Calculated properties

Li3Hf9Ni3Pd5PtAl3Sn6 (Cm); r2SCAN; Young's modulus 188 GPa
monoclinic Sc$_{6}$V$_{24}$C$_{25}$ (C2/m); r2SCAN; Young's modulus 393 GPa
triclinic CaCdMn$_{11}$Al$_{7}$Si$_{11}$O$_{44}$(AsO$_{4}$) (P1); r²SCAN+U; Young's modulus 220 GPa
cubic Ni$_{16}$Si$_{7}$PoO$_{32}$ (P-43m); r²SCAN+U; Young's modulus 222 GPa
tetragonal NaSr$_{5}$Ca$_{2}$MnMo$_{7}$O$_{32}$ (P-4); r²SCAN+rVV10; Young's modulus 91 GPa
triclinic TiTa$_{6}$V$_{12}$WS$_{38}$ (P1); r2SCAN; Young's modulus 70 GPa
monoclinic CuNi$_{40}$IrTe$_{32}$ (Pm); r2SCAN; Young's modulus 83 GPa
trigonal GeSi$_{35}$C$_{36}$ (P3m1); r2SCAN; Young's modulus 462 GPa